Simulation summary

[DFT-r2SCAN] an extra Sb atom in amorphous Cu50Zr50, relaxed from the largest voids, mean over sites (remark: a learned potential made the glass): Bader charge of Sb (at the easiest hop's saddle) = -1.16 e, Bader volume of Sb (at the easiest hop's saddle) = 26.8 Å³, magnetic moment of Sb (at the easiest hop's saddle) = 0 μB, distance from Sb to its nearest atom (at the easiest hop's saddle) = 2.60 Å
[DFT-r2SCAN] GaSb, H_i defect, charge +1, atom: Sb with 1 H at 1.76 Å and 3 Ga at 2.67 Å, 1.8 Å from the defect: Bader charge of Sb (ground state) = 0.07 e, change in the Bader charge of Sb (from the perfect crystal) = 0.38 e